First-principles data

Calculations on a bilayer of BiTeBr (Te-Bi-Br from the bottom) sliding from AbC AcB to AbC BaC stacking (stacking notation starts at the bottom, capitals mark anions) with r2SCAN+rVV10 (remark: not checked against measurements) yield a magnitude of the electrostatic potential step across a lone BiTeBr layer on this lattice of 0.798 V, a change in the electrostatic potential step (vacuum above minus below) of 0.6 mV, a switchable 2D polarization (half the magnitude of the change in the vertical dipole per area) of 0.002 pC/m, an interlayer binding energy (in AbC BaC stacking) of 13.21 meV/Å², a sliding barrier (out of AbC BaC stacking) of 21.50 meV per unit cell and a sliding barrier per area (out of AbC BaC stacking) of 1.358 meV/Å².
Calculations on O interstitial in amorphous In-Zn-O (In:Zn = 1:5) (mean across sites) with DD-PBE0 (remark: a learned potential made the glass; not checked against measurements; it may sooner change its charge at most sites; a lower hop is often missed) yield a lowest single-hop barrier (charge -2, the spare oxide ion moves on) of 1.14 eV and a lowest single-hop barrier (charge 0, the O-O bond passes to another pair of O) of 1.41 eV.
With r2SCAN, we obtain for an O atom (bonded to 2 Ga and 1 Zn; 1.61 Å from the defect) at interstitial H (charge -1; as a hydroxyl; nearest metals Zn at 2.2 Å, Zn at 2.4 Å, Ga at 2.5 Å, Ga at 3.0 Å and Ga at 3.0 Å) in amorphous Ga-Zn oxide (Ga:Zn = 1:1) (remark: such values missed their lab check; a learned potential made the glass; metals trap two of the electrons; includes a lasting rearrangement of the glass) a quadrupole coupling C_Q of ¹⁷O of -3.79 MHz and a field-gradient asymmetry η of 0.18.
With LAK ΔSCF on r2SCAN geometries, we obtain for an O atom (neighbours Zn at 2.02 Å (which has 4 O), Ga at 2.07 Å (5 O), Zn at 2.10 Å (4 O), In at 2.21 Å (5 O); 3.83 Å from the defect) at an O vacancy (charge +2; the missing O was bonded to 4 Zn; nearest metals Zn at 2.0 Å, Zn at 2.1 Å, Zn at 2.1 Å, Zn at 2.3 Å and Ga at 3.3 Å) in a-In–Ga–Zn–O with cation ratio In:Ga:Zn = 5:1:6 (remark: not checked against measurements; a learned potential made the glass; without the cell's charged background, about 0.2 eV higher per unit of positive charge) a core-level O 1s binding-energy shift (relative to its element's mean in the defect-free film) of 0.18 eV.
With r2SCAN ΔSCF on r2SCAN+rVV10 geometries, we obtain for a C atom (in C2H5N; bonded to 2 H and N, and to 2 Co of the surface) of the adsorbed product of the step NMe2* → MeN=CH2* + H* (earlier: NMe2 is adsorbed alone) on bare Co(0001) surface (adsorption density 1.19 nm⁻²) (remark: its lab check passed, but had no case like this; the product may have lower forms) a core-level C 1s binding energy (from the Fermi level, calibrated to one measured line) of 284.76 eV.
With DD-RSH-CAM, we obtain for Zr replacing Hf (ZrHf) in o-hafnium oxide (space group Pca21) (remark: a further charge may be stable) a highest stable charge of 0.00 e.
Calculations on a defect pair of Be replacing Ga and Te replacing As (BeGa–TeAs) in gallium arsenide (charge 0, atom: Ga with 3 As at 2.43 Å and 1 Te at 2.67 Å, 2.7 Å from the defect) with r2SCAN yield a Bader charge of Ga (ground state) of 0.65 e and a change in the Bader charge of Ga (from the perfect crystal) of -0.02 e.
With ωB97M-V//r2SCAN+rVV10, we obtain for the reaction Zr(OCH3)2* + F* + CH3OH(g) → Zr(OCH3)3* + HF(g) at a top Zr atom (originally bonded to 6 F) on amorphous ZrF4 (lateral cell area of 1.39 nm²) (remark: not checked against measurements; a state may be metastable; one site of one small amorphous model) a reaction energy of the ligand's uptake of 0.29 eV.
Calculations on a regular Si-Si bond with added 2 F near the interface of SiO2 on Si0.5Ge0.5(001) strained to Si (1.6 Å into the Si0.5Ge0.5 from interface 1) with HSE06 (remark: one site in one model; its depth differs with its charge; not checked against measurements) yield a passivation reaction energy (negative if exothermic) exchanging atoms with F2 molecules (Fermi level at mid-gap of Si0.5Ge0.5) of -7.70 eV and a passivation reaction energy (negative if exothermic) from 2 HF, releasing H2 (Fermi level at mid-gap of Si0.5Ge0.5) of -1.89 eV.
Calculations on Al on Si's site next to a vacancy of N in β-Si3N4 (space group P63/m) (on the N site with 3 Si neighbours at a mean 1.73 Å, net spin 0 μB at charge +2 and 1 μB at charge +1) with r2SCAN (remark: a lower electronic state was found; one charge is never the lowest (negative U); such values missed their lab check) yield an emission width at 0 K (electron capture at charge +2) of 0.64 eV.
With DD-PBE0 on HSE06 geometries, we obtain for a defect pair of C replacing N and Hf replacing Al (CN–HfAl) in aluminum nitride (q = +1, S = 1/2, approximately C_3v symmetry) a net spin on all the Al atoms of 0.03 electrons, a net spin on all the C atoms of 0.65 electrons, a net spin on all the Hf atoms of 0.13 electrons and a net spin on all the N atoms of 0.19 electrons.
Calculations on a defect pair of C replacing O and Ta replacing Zr (CO–TaZr) in monoclinic zirconia (charge 0, spin 1/2, on the O site with 4 Zr at a mean 2.21 Å, about C1 symmetry, nucleus: Zr with 6 O at 2.04 to 2.31 Å and 1 C at 2.25 Å, 2.25 Å from the atom with the most spin) with r2SCAN on HSE06 geometries (remark: this charge is never the stable one) yield a net spin on the atom (in its Voronoi cell) of 0.027 electrons.